Computed values

crystal & symmetry & functional & formation energy [eV/atom] \\
\hline
TiZr & Pnma & r2SCAN & 0.06 \\
Ga$_4$Na$_3$RbSe$_6$ & C2/m & r²SCAN+rVV10 & -1.00 \\
Np$_2$O$_6$U & Immm & r2SCAN & -3.69 \\
In$_2$Li$_3$O$_6$Sc & C2/m & r2SCAN & -2.33 \\
Al$_2$Co$_2$IrRhTi$_2$ & P$\bar{4}$m2 & r2SCAN & -0.87 \\
IrLa$_2$Ni$_4$Sn$_3$ & P$\bar{4}$m2 & r2SCAN & -0.45 \\
O$_8$RbSbV$_2$ & Pnma & r2SCAN & -2.26 \\
F$_4$NiSr & Cmcm & r²SCAN+U & -3.23 \\
Fe$_3$Pd$_2$ & P4/mmm & r2SCAN & -0.09 \\
CoCrMg$_{14}$O$_{16}$ & P4/mmm & r²SCAN+U & -2.84 \\
Br$_2$I$_3$Tl$_5$ & C2/m & r²SCAN+rVV10 & -0.79 \\
Cs4Np3VS8 & R-3m & r²SCAN+rVV10 & -1.75 \\
Eu$_2$GeO$_5$ & C2/c & r2SCAN & -2.71 \\
MgNb$_2$Pt$_9$ & P4/mmm & r2SCAN & -0.71 \\
BaInOSr$_2$ & P4/mmm & r²SCAN+rVV10 & -1.46 \\
TiPd12Ag3 & P4/mmm & r2SCAN & -0.20 \\
Ag$_2$CuF$_6$Sr & P2$_1$/c & r²SCAN+U & -2.25 \\
Ag$_4$Ga$_3$Zn & Immm & r2SCAN & 0.06 \\
At$_2$CaH$_2$ & C2/m & r²SCAN+rVV10 & -0.93 \\
GaP$_2$S$_7$Tl & C2 & r2SCAN & -0.43 \\
InSr$_2$Zn & P4/mmm & r2SCAN & -0.35 \\
GePt$_6$Rh & Fmmm & r2SCAN & -0.10 \\
KSn3Cl7 & C2/m & r²SCAN+rVV10 & -1.35 \\
FrNp2F8 & C2/m & r2SCAN & -3.92 \\
TlCeCuS3 & Cmcm & r2SCAN & -1.29 \\
CaCl$_8$K$_6$ & Fm$\bar{3}$m & r²SCAN+rVV10 & -2.39 \\
AsLa$_6$P$_3$Se$_2$ & C2/m & r²SCAN+rVV10 & -2.04 \\
Au$_2$Ba$_6$Rh & Pnnm & r2SCAN & -0.48 \\
CsGeI$_6$Np & C2 & r²SCAN+U & -1.14 \\
Be$_{13}$Nd & Fm$\bar{3}$c & r2SCAN & -0.17 \\
As$_6$MnRu & C2/m & r2SCAN & -0.26 \\
Sc5BS4 & I4/m & r2SCAN & -1.87 \\